According to r²SCAN, Ta6Mo3Fe (P21/m) has a magnetic moment per atom of 0.00 Bohr magnetons per atom.

According to r²SCAN, AgPdInO4 (Imma) has a number of 4d electrons per silver atom in filled states of 9.8, a DOS-weighted average of E − E_VBM over occupied Ag 4d states of -2.01 eV, a number of 4d electrons per palladium atom in filled states of 7.9, a DOS-weighted average of E − E_VBM over occupied Pd 4d states of -4.10 eV, a number of 5s electrons per indium atom in filled states of 0.6 and a DOS-weighted average of E − E_VBM over occupied In 5s states of -5.29 eV.

At the r²SCAN level, Y5Al3 (P63/mcm) shows a ρλ product along the least favorable axis of 40.3 ×10⁻¹⁶ Ω m² and a transport spin polarization Pt of -8 %.

At the r²SCAN level, Li4CuZnGa2 (P-4m2) shows an atomic volume of 13.7 Å³/atom.

At the r²SCAN level, Ti5Si3O (P63/mcm) shows an optical dielectric constant (real part, 633 nm) of 3.1 and an imaginary part of the dielectric function at 633 nm of 21.

According to r²SCAN, Ca3Y3Sn4 (Amm2) has a Ca 3d PDOS at EF (states/eV/Ca atom) of 0.34, an Y 4d PDOS at EF (states/eV/Y atom) of 0.77, a Sn 5s PDOS at EF (states/eV/Sn atom) of 0.005 and a Sn 5p PDOS at EF (states/eV/Sn atom) of 0.23.

According to r²SCAN, CuAgAuZn (I-4m2) has an elastic stiffness C11 of 175 GPa, an elastic stiffness C12 of 97.9 GPa, an elastic stiffness C13 of 129 GPa, an elastic stiffness C33 of 131 GPa, an elastic stiffness C44 of 65.5 GPa and an elastic stiffness C66 of 26.8 GPa.

At the r²SCAN level, Mo2Pt (C2/m) shows an unscreened Drude plasma energy of 4.58 eV, a smallest eigenvalue of the unscreened plasma frequency tensor of 3.69 eV, a lowest plasmon frequency of 12.39 eV, a plasmonic figure of merit −ε′/ε″ at 633 nm of 0.06, a solar absorptance of an opaque sample of 34 % and a T_vis of a 10 nm film of 11 %.

At the r²SCAN level, Zr3Si (P42/n) shows a ⟨q_Bader⟩(Zr) of 0.73 e and a ⟨q_Bader⟩(Si) of -2.18 e.

At the r²SCAN level, Au2SbTe (R3m) shows a nearest-neighbour Au–Sb distance of 2.74 Å, a nearest-neighbour Au–Au distance of 2.80 Å and a nearest-neighbour Au–Te distance of 2.81 Å.

At the r²SCAN level, Tl2Cu2S3 (Pnma) shows a density ρ of 6.77 g/cm³.

According to r²SCAN, V6GaGe (Pm-3) has a nearest-neighbour V–V distance of 2.37 Å, a nearest-neighbour V–Ge distance of 2.66 Å and a nearest-neighbour V–Ga distance of 2.67 Å.

According to r²SCAN, Ti2MnRu (Fm-3m) has a colour parameter L* of 78, a CIELAB a* of 0.00, a CIE 1976 b* coordinate of -1 and a chroma C* of 1.

At the r²SCAN level, BaMgIn3 (I4mm) shows a Bader volume averaged over Ba sites of 30.6 Å3, a Bader volume averaged over Mg sites of 9.8 Å3 and a Bader volume averaged over In sites of 36.0 Å3.

At the r²SCAN level, La5IrGa2 (Pbam) shows an imaginary part of the dielectric constant due to interband transitions at 0.5 eV of 81, an imaginary part of the dielectric constant due to interband transitions at 0.75 eV of 56, an imaginary part of the dielectric constant due to interband transitions at 1 eV of 37, an imaginary part of the dielectric constant due to interband transitions at 1.25 eV of 29, an imaginary part of the dielectric constant due to interband transitions at 1.5 eV of 24 and an imaginary part of the dielectric constant due to interband transitions at 2 eV of 19.

According to r2SCAN+U, CsPu(AsO4)2 (P-3) has a magnetic moment per atom of 0.25 Bohr magnetons per atom.